Calculated properties

## AgGeInO4 in I-4
GGA-PBEsol results
wavenumber of the lowest-lying optical phonon at the Brillouin zone centre (negative if imaginary): 44.41 cm^-1